Within vdW-DF, orthorhombic Sr<sub>2</sub>ZrPbO<sub>6</sub> (Amm2, #38) is found to have a computed band gap of 0.60 eV.

Within GGA-PBE, HgZnS2 (R3m) (+2% biaxial strain in the (0001) plane) is found to have a lowest optical phonon at the zone centre (negative if imaginary) of 39.90 cm⁻¹.

Within CHGNet 0.3.0 (machine-learned potential), SnGeSi (Imm2) (+1.6% biaxial strain in the (100) plane) (remark: doubtful: it relaxed to a cell whose proportions differ from the given one's by over 8%) is found to have an energy relative to the unstrained cell of 1.991 meV/atom and a mean in-plane stress, positive in tension of 1.030 GPa.

orthorhombic TiMo<sub>2</sub> (Fmmm, #69) (-1% uniaxial strain along [010]) was studied in EAM (force field), where its volume equals 16.1 Å³/atom.

Within RPBE, rocksalt lead sulfide (+1% biaxial strain in the (001) plane) is found to have a computed smallest direct gap of 0.755 eV. In the lab, unstrained PbS (rocksalt, Fm-3m) shows a smallest direct gap of 0.41 eV (300 K, direct).

Within r²SCAN, rhombohedral CuGaHfTiO<sub>6</sub> (R3, #146) is found to have a volume of 10.7 Å³/atom.

Within GGA-PBEsol, cubic CrGa<sub>2</sub>O<sub>4</sub> (Fd-3m, #227) (remark: not the ground state) is found to have a largest spin moment on one atom of 3.458 μB.

Within PET-OMat-S (machine-learned potential), hexagonal Be<sub>2</sub>TaVC<sub>2</sub> (P-6m2, #187) (+0.75% biaxial strain in the (10-10) plane) is found to have an energy relative to the unstrained cell of 1.621 meV/atom and a mean in-plane stress, positive in tension of 3.859 GPa.